GGA-PBEsol gives VN [P63/mmc] a mean density of states in a window of roughly ±0.4 eV centred on E_F of 0.489 states/eV per atom.
SevenNet-0 (machine-learned potential) gives silver incorporated on the ruthenium sublattice (Ag_Ru) in TiNbRu2 [Fm-3m, no. 225] (1/16 substitution) an energy of substitution of 2.08 eV.
PBE+D3(BJ) gives NbSeSBr2 [P-1, no. 2] a lowest zone-center optical phonon frequency (negative if imaginary) of 68.68 cm⁻¹.
r2SCAN+D3(BJ) gives a two-dimensional (2D) nanosheet of W2Se3Te [C2/m, no. 12] (2 monolayers) a directionally averaged hole effective mass (harmonic mean) of 0.423 mₑ.
GGA-PBEsol gives nitrogen incorporated on the oxygen sublattice (N_O) in RbTlO [P4/nmm, no. 129] (1/8 substitution) (remark: doubtful) a cell spin magnetic moment of 1 μB and a maximum local spin moment of 0.517 μB.
GGA-PBEsol gives neutral interstitial arsenic (As_i) in In4AlP4As [Cm, no. 8] (supercell size: 30 atoms) (remark: doubtful: the moment doesn't fit the electron count, so bands are partly filled on this k-mesh) a cell spin magnetic moment of 0.501 μB and a maximum local spin moment of 0.090 μB.
GGA-PBEsol predicts that InGaO3 [R3c, no. 161] has a polycrystalline shear modulus in the Voigt-Reuss-Hill approximation of 75.47 GPa, a Hill Young's modulus E_H of 198.1 GPa, a C11 of 325.0 GPa, a C12 of 158.7 GPa, a C13 of 104.3 GPa and a C33 of 236.6 GPa.
GGA-PBE gives CoRu2Ni2Si10 [Imm2, no. 44] a ΔE_f of -0.36 eV/atom.
rVV10 predicts that a two-dimensional (2D) nanosheet of α-tin monoxide [P4/nmm, no. 129] (3 monolayers) has a theoretical smallest valence-to-conduction band gap at the same k-point of 1.867 eV. Experimentally, bulk SnO (P4/nmm) has a smallest direct gap of 2.5 eV.
RPBE gives the (11-20) surface plane of TaNbC2 [P-6m2, no. 187] (7.3 Å thin film) (remark: doubtful: it includes the strain energy of another functional's geometry) a surface energy per unit area of 2.12 J/m2.
r²SCAN gives a sheet of TaWTe4 a mean NN distance of 2.745 Å, a vertical distance between the top and bottom atoms of 3.752 Å, a unit-cell parameter a of 3.632 Å, a lattice constant b of 6.284 Å and an average distance from Te to its 3 nearest neighbors of 2.770 Å.
r2SCAN+rVV10 predicts that the (111) surface plane of CuAl3 [Pm-3m, no. 221] (4.5 Å thin film) (remark: doubtful: it includes the strain energy of another functional's geometry) has a surface energy per unit area of 1.05 J/m2.